When a (111)-oriented Cu3Au-type ScIr$_{3}$ surface is calculated with r2SCAN, the work function φ is 4.5 eV. When Li$_{2}$CaSiS$_{4}$ (space group I$\bar{4}$2m, No. 121) is calculated with r2SCAN, the hydrostatic piezoelectric coefficient d$_{h}$ is 0.0 pC/N, the maximum shear-mode piezoelectric charge coefficient is 21.7 pC/N and the max. thickness-shear k² is 2.0 %. When SrZnMoF7 (space group P21/c) is calculated with HSE06, the calculated direct band gap is 4.31 eV. We ran r2SCAN on Sc$_{4}$SbS$_{2}$ (space group Cmcm, No. 63) and found that its ρ$_{calc}$ is 4.25 g/cc, its decomposition energy ΔE$_{d}$ (compound minus competing phases) is 16 meV atom⁻¹, its atomization energy per atom is 5.09 eV per atom and its N(E$_{F}$) is 0.37 per eV per atom.